FeNi₄Pd [#216] by DFT-r2SCAN => lowest optical phonon at the zone centre (negative if imaginary) 33.04 cm⁻¹